{"compound": "low-density amorphous InGaZnO₄ (5.24 g/cm³)", "system": "In atom (bonded to 5 O; 3.79 Å from the defect) at an O vacancy holding two H (charge 0; as two H on metals; the missing O was bonded to 1 In, 1 Ga and 1 Zn; nearest metals Ga at 1.7 Å, Zn at 1.8 Å, In at 2.7 Å, Zn at 2.8 Å and In at 3.5 Å)", "method": "DFT-r2SCAN", "remark": "not checked against measurements; a learned potential made the glass; with the core hole its sign may differ", "initial-state In 1s core-level binding energy shift relative to the In average in the defect-free film [eV]": 0.21, "In 1s binding energy shift without final-state effects, relative to the same atom in the absence of the defect [eV]": -0.06}
{"compound": "amorphous indium gallium zinc oxide with an atomic ratio of In:Ga:Zn = 1:1:2", "system": "In atom (neighbours O at 2.05, 2.19, 2.23, 2.24 and 2.37 Å; H at 1.78 Å; nearest metal Zn at 3.14 Å; 1.78 Å from the defect) at interstitial H (charge -1; as H on metal; nearest metals In at 1.8 Å, In at 2.0 Å, In at 2.9 Å, Zn at 3.0 Å and Zn at 3.0 Å)", "method": "DFT-r2SCAN", "remark": "not checked against measurements; a learned potential made the glass; usually not the lowest form at this charge; includes a lasting rearrangement of the glass; without the cell's charged background, about 0.2 eV higher per unit of positive charge; with the core hole its sign may differ", "initial-state In 1s core-level binding energy shift relative to the In average in the defect-free film [eV]": -0.66, "In 1s binding energy shift without final-state effects, relative to the same atom in the absence of the defect [eV]": -0.32}
{"compound": "amorphous In-Ga-Zn oxide (In:Ga:Zn = 3:2:1)", "system": "In atom (bonded to 6 O; 3.05 Å from the defect) at an O vacancy holding one H (charge -1; as H on metal; the missing O was bonded to 2 In and 2 Ga; nearest metals In at 2.0 Å, In at 2.3 Å, Ga at 2.3 Å, Ga at 2.3 Å and In at 2.9 Å)", "method": "DFT-r2SCAN", "remark": "not checked against measurements; a learned potential made the glass; it may ionize in a larger cell; metals trap two of the electrons, and in HSE06 such forms are almost never as stable as charge +1; without the cell's charged background, about 0.2 eV higher per unit of positive charge; with the core hole its sign may differ", "initial-state In 1s core-level binding energy shift relative to the In average in the defect-free film [eV]": -0.16, "In 1s binding energy shift without final-state effects, relative to the same atom in the absence of the defect [eV]": 0.16}
{"compound": "amorphous In-Ga oxide (In:Ga = 1:1)", "system": "In atom (bonded to 5 O and 1 H; to 6 O without the defect; 2.26 Å from the defect) at an O vacancy holding two H (charge +2; as one H on metal and a hydroxyl; the missing O was bonded to 2 In and 1 Ga; nearest metals Ga at 1.9 Å, In at 2.3 Å, In at 2.3 Å, Ga at 3.6 Å and In at 3.7 Å)", "method": "DFT-r2SCAN", "remark": "not checked against measurements; a learned potential made the glass; without the cell's charged background, about 0.2 eV higher per unit of positive charge; with the core hole its sign may differ", "initial-state In 1s core-level binding energy shift relative to the In average in the defect-free film [eV]": 0.41, "In 1s binding energy shift without final-state effects, relative to the same atom in the absence of the defect [eV]": 0.91}
{"compound": "amorphous indium gallium zinc oxide with an atomic ratio of In:Ga:Zn = 5:1:6", "system": "In atom (bonded to 5 O; 3.25 Å from the defect) at an O vacancy holding two H (charge +2; as one H on metal and a hydroxyl; the missing O was bonded to 1 In, 1 Ga and 1 Zn; nearest metals Zn at 1.7 Å, Ga at 2.0 Å, In at 2.8 Å, Zn at 3.3 Å and Zn at 3.3 Å)", "method": "DFT-r2SCAN", "remark": "not checked against measurements; a learned potential made the glass; without the cell's charged background, about 0.2 eV higher per unit of positive charge; with the core hole its sign may differ", "initial-state In 1s core-level binding energy shift relative to the In average in the defect-free film [eV]": -0.15, "In 1s binding energy shift without final-state effects, relative to the same atom in the absence of the defect [eV]": 0.17}
{"compound": "amorphous In-Ga-Zn oxide (In:Ga:Zn = 4:2:3)", "system": "In atom (bonded to 5 O; 3.49 Å from the defect) at interstitial H (charge -1; as a hydroxyl; nearest metals Zn at 2.5 Å, In at 2.5 Å, In at 2.5 Å, In at 2.7 Å and Zn at 2.9 Å)", "method": "DFT-r2SCAN", "remark": "not checked against measurements; a learned potential made the glass; it may ionize in a larger cell; metals trap two of the electrons, and in HSE06 such forms are almost never as stable as charge +1; without the cell's charged background, about 0.2 eV higher per unit of positive charge; with the core hole its sign may differ", "initial-state In 1s core-level binding energy shift relative to the In average in the defect-free film [eV]": 0.13, "In 1s binding energy shift without final-state effects, relative to the same atom in the absence of the defect [eV]": -0.05}
{"compound": "a-InGaO (In:Ga = 3:1)", "system": "In atom (bonded to 6 O; 3.97 Å from the defect) at interstitial H (charge -1; as H on metal; nearest metals In at 1.8 Å, In at 1.9 Å, Ga at 2.8 Å, Ga at 3.0 Å and Ga at 3.7 Å)", "method": "DFT-r2SCAN", "remark": "not checked against measurements; a learned potential made the glass; usually not the lowest form at this charge; without the cell's charged background, about 0.2 eV higher per unit of positive charge; with the core hole its sign may differ", "initial-state In 1s core-level binding energy shift relative to the In average in the defect-free film [eV]": -0.60, "In 1s binding energy shift without final-state effects, relative to the same atom in the absence of the defect [eV]": -0.07}
{"compound": "amorphous In-Ga-Zn oxide (In:Ga:Zn = 2:2:1)", "system": "In atom (bonded to 6 O; 3.50 Å from the defect) at interstitial H (charge +1; as a hydroxyl; nearest metals Zn at 2.4 Å, Zn at 2.4 Å, In at 2.7 Å, In at 3.4 Å and Ga at 3.5 Å)", "method": "DFT-r2SCAN", "remark": "not checked against measurements; a learned potential made the glass; without the cell's charged background, about 0.2 eV higher per unit of positive charge; with the core hole its sign may differ", "initial-state In 1s core-level binding energy shift relative to the In average in the defect-free film [eV]": 0.36, "In 1s binding energy shift without final-state effects, relative to the same atom in the absence of the defect [eV]": 0.10}